| Crystal | Symmetry | Method | Result |
|---|---|---|---|
| Y5Si2As2 | Cmce | r²SCAN | ε″ (interband, 3 eV) 10; ε″ (interband, 5 eV) 10 |
| SrRh2InGe | P4/nmm | r²SCAN | ε″ (interband, 0.5 eV) 48; ε″ (interband, 0.75 eV) 54; ε″ (interband, 1 eV) 33; ε″ (interband, 1.25 eV) 24; ε″ (interband, 1.5 eV) 25; ε″ (interband, 2 eV) 16 |
| Ti2MnPt | P4/mmm | r²SCAN | ε″ (interband, 3 eV) 25; ε″ (interband, 5 eV) 11 |
| Ag2SbAsS4 | Imma | r²SCAN | ε″ (interband, 0.5 eV) 0.02; ε″ (interband, 0.75 eV) 0.04; ε″ (interband, 1 eV) 0.59; ε″ (interband, 1.25 eV) 11; ε″ (interband, 1.5 eV) 12; ε″ (interband, 2 eV) 27 |
| Ti8C4ON3 | R-3m | r²SCAN | ε″ (interband, 0.5 eV) 39; ε″ (interband, 0.75 eV) 15; ε″ (interband, 1 eV) 17; ε″ (interband, 1.25 eV) 12; ε″ (interband, 1.5 eV) 7.9; ε″ (interband, 2 eV) 5.8 |
| YPd9Au2 | P4/mmm | r²SCAN | ε″ (interband, 3 eV) 12; ε″ (interband, 5 eV) 6.9 |
| V5W4Zn | P4/mmm | r²SCAN | ε″ (interband, 3 eV) 21; ε″ (interband, 5 eV) 18 |
| Ti2Ni2Cu2InAl | P-4m2 | r²SCAN | ε″ (interband, 0.5 eV) 23; ε″ (interband, 0.75 eV) 38; ε″ (interband, 1 eV) 45; ε″ (interband, 1.25 eV) 29; ε″ (interband, 1.5 eV) 18; ε″ (interband, 2 eV) 14 |
| Li3TcH6 | Pnnm | r²SCAN | ε″ (interband, 0.5 eV) 17; ε″ (interband, 0.75 eV) 14; ε″ (interband, 1 eV) 8.0; ε″ (interband, 1.25 eV) 5.1; ε″ (interband, 1.5 eV) 3.5; ε″ (interband, 2 eV) 2.1 |
| Ca2Ir3PtGa4 | P-4m2 | r²SCAN | ε″ (interband, 3 eV) 11; ε″ (interband, 5 eV) 5.0 |
| Lu3Ir3Ga8 | Immm | r²SCAN | ε″ (interband, 0.5 eV) 59; ε″ (interband, 0.75 eV) 33; ε″ (interband, 1 eV) 35; ε″ (interband, 1.25 eV) 27; ε″ (interband, 1.5 eV) 19; ε″ (interband, 2 eV) 19 |
| Hf4GaC2S | P-6m2 | r²SCAN | ε″ (interband, 3 eV) 11; ε″ (interband, 5 eV) 8.0 |
| HfVCo | Imma | r²SCAN | ε″ (interband, 3 eV) 19; ε″ (interband, 5 eV) 9.2 |
| ZrAgSi | P-6m2 | r²SCAN | ε″ (interband, 3 eV) 15; ε″ (interband, 5 eV) 11 |
| Sr2Pd3AuAs4 | P-4m2 | r²SCAN | ε″ (interband, 3 eV) 5.6; ε″ (interband, 5 eV) 7.0 |
| In5Se | C2/m | r²SCAN | ε″ (interband, 3 eV) 12; ε″ (interband, 5 eV) 3.4 |